First-principles data

HSE12s gives the (11-20) surface of HfV3C4 [R-3m] (7.5 Å film) a density of states within about 0.2 eV of the Fermi energy of 0.315 states/eV per atom.